* w-aluminum nitride, Si(Al)-S(N) associate, charge +1, spin 1/2, about Cs symmetry, nucleus: Al with 4 N at 1.87 to 1.90 Å, 4.94 Å from the atom with the most spin, mean of 2 alike: PBEsol on HSE06 geometries (remark: the isotropic part lacks core polarization) isotropic ²⁷Al hyperfine coupling a 28.2 MHz, axial ²⁷Al hyperfine coupling b (A∥ = a + 2b) 1.10 MHz
* alpha-alumina, V(O)-Ga(Al) associate, charge -1, spin 1/2, about C1 symmetry, nucleus: Al with 5 O at 1.87 to 2.02 Å, 2.59 Å from the atom with the most spin: DD-PBE0 on HSE06 geometries (remark: the isotropic part lacks core polarization) isotropic ²⁷Al hyperfine coupling a 607 MHz, axial ²⁷Al hyperfine coupling b (A∥ = a + 2b) 23.8 MHz